Q: What does HSE06//r2SCAN+rVV10 give for initially bare monoclinic HfO2(-111), after adsorbing 0.8 HCl per nm² (1.31 nm² cell)?
A: The highest occupied state of the slab relative to the vacuum level is -7.62 eV and the E_CBM − E_vac of the slab is -2.01 eV.

Q: What does r2SCAN+rVV10 give for the reaction BCl3(g) → BCl2* + Cl* (dissociative adsorption; BCl2 goes to the Si rest atom and Cl to the Si adatom) at an adatom and the nearest rest atom (bare Si and bare Si) on clean Si(111)-2×2 with adatoms (1.54 nm² cell) (remark: its k-points omit Γ, so the gap may be too wide)?
A: The E_HOMO (slab, vs. vacuum, before reaction) is -5.12 eV and the position of the initial slab's lowest empty electronic state relative to E_vac is -4.34 eV.

Q: What does r2SCAN+rVV10 give for the etch step (*N)3Si(NH2) + HF(g) → (*N)2SiF(NH2) + *NH (HF breaking the Si-N back bond, with a neighbouring group of the surface as the proton's relay) on a-Si3N4 with 4.3 NH2/nm² and 4.3 NH/nm² (Si center with Si-N distances of 1.73, 1.73, 1.79 and 1.79 Å before reaction, 1.79 Å bond cleaved, 1.16 nm² simulation cell) (remark: one patch of a glass that a learned potential made; one site of one small amorphous model; the surface is metastable, as it has a lower form)?
A: The HOMO level of the slab before the etch step (E_vac = 0) is -4.52 eV and the lowest unoccupied orbital energy of the initial slab on the absolute vacuum scale is -0.78 eV.

Q: What does r2SCAN+rVV10 give for the etch step (*Ge)2(*GeH)GeF + HF(g) → (*Ge)2GeF2 + *GeH2 (HF breaking the Ge-Ge dimer bond) on Ge(100)-(2×1), with one H on each dimer atom (1.28 nm² cell) (remark: its k-points omit Γ, so the gap may be too wide)?
A: The HOMO level of the slab before the etch step (E_vac = 0) is -5.22 eV and the lowest unoccupied orbital energy of the initial slab on the absolute vacuum scale is -3.83 eV.

Q: What does r2SCAN+rVV10 give for the reaction O-H* + NbCl5 → O-NbCl4* + HCl (first ligand exchange) on α-cristobalite SiO2(101) at a hydroxyl coverage of 4.9 nm⁻² (one OH per silanol Si) (lateral cell size 1.63 nm²)?
A: The E_HOMO (slab, vs. vacuum, before reaction) is -8.31 eV, the position of the initial slab's lowest empty electronic state relative to E_vac is -1.59 eV, the slab HOMO energy vs. vacuum after reaction (any gas-phase product removed) is -8.14 eV and the slab LUMO energy relative to vacuum after the reaction step (any gaseous product removed) is -5.17 eV.

Task: estimate the r2SCAN+rVV10 result for the etch step (*Ge)(*GeH)(*Si)Si(OH) + HCl(g) → (*Ge)(*GeH)SiCl(OH) + *SiH (HCl breaking the Si-Si back bond) on Si0.5Ge0.5(100), with OH on each dimer's Si and H on its Ge, on alternate sides of the row (at the Si that starts bonded to O at 1.66, Si at 2.36, Ge at 2.40 and Ge at 2.47 Å, whose 2.36 Å bond breaks, 1.22 nm² cell) (remark: its k-points omit Γ, so the gap may be too wide; one random arrangement of the alloy).
Answer: HOMO level of the slab before the etch step (E_vac = 0) -4.73 eV and lowest unoccupied orbital energy of the initial slab on the absolute vacuum scale -3.24 eV

Task: estimate the HSE06//r2SCAN+rVV10 result for m-ZrO2(-111), initially bare, θ(HCl) = 6.8 nm⁻² (A = 1.33 nm² per surface cell) (remark: a rebuilt layer, which a real surface needn't reach).
Answer: highest occupied state of the slab relative to the vacuum level -8.71 eV and E_CBM − E_vac of the slab -4.20 eV

Q: What does HSE06//r2SCAN+rVV10 give for Cl-substituted α-Al2O3(0001) (initially bare, 7.3 O replaced per nm², 2 Cl per replaced O) (A = 1.37 nm² per surface cell) (remark: a rebuilt layer, which a real surface needn't reach)?
A: The highest occupied state of the slab relative to the vacuum level is -8.96 eV and the E_CBM − E_vac of the slab is -4.97 eV.

Q: What does r2SCAN+rVV10 give for monolayer MoS2, after adsorbing 5.7 H per nm² (1.40 nm² cell) (remark: this coverage is unstable against its neighbours, or a lower structure was missed)?
A: The highest occupied state of the slab relative to the vacuum level is -4.26 eV and the E_CBM − E_vac of the slab is -4.07 eV.